First-principles data

VTcI$_{6}$ in Pmn2$_{1}$, #31
functional: r2SCAN+rVV10
ρ: 5.40 g/cm^3
energy relative to competing phases: -36 meV atom⁻¹
E$_{coh}$: 3.03 eV/atom

NbSeBr in P-4m2
functional: hybrid DFT (HSE06)
calculated smallest direct gap: 0.70 eV

CeCI in C2/m, #12
functional: r2SCAN+rVV10
formation enthalpy: -1.03 eV/atom

Li$_{3}$(BF$_{4}$)F$_{2}$ in C2, #5
functional: hybrid DFT (HSE06)
calculated E$_{gap}$: 9.26 eV

CaPd$_{2}$AuBi in P4/nmm, #129
functional: DFT (r2SCAN)
calculated E$_{gap}$: 0.00 eV

FeAlO$_{2}$F$_{2}$ in I4$_{1}$md, #109
functional: r2SCAN+rVV10
calculated E$_{gap}$: 1.86 eV

tetragonal CsPb$_{2}$Cl$_{5}$
functional: DFT (PBE)
total magnetic moment per atom: 0.00 μ_B/atom

Nb$_{2}$AgC in P6$_{3}$/mmc, #194
functional: DFT (r2SCAN)
formation enthalpy: -0.27 eV/atom

W$_{3}$Re$_{4}$B$_{3}$ in P6$_{3}$mc, #186
functional: DFT (r2SCAN)
shear modulus: 160 GPa
Young modulus: 419 GPa

LiFeTe$_{2}$ in I-42d, #122
functional: r2SCAN+rVV10
ρ: 4.58 g/cm^3
energy relative to competing phases: 90 meV atom⁻¹
E$_{coh}$: 3.31 eV/atom

Si$_{9}$O$_{16}$(OH)$_{4}$ in C2, #5
functional: DD-r2SCANH
DD-r2SCANH minimum direct gap minus fundamental gap: 0.05 eV

BiAuBr6 in P-1
functional: r2SCAN+rVV10
formation enthalpy: -0.49 eV/atom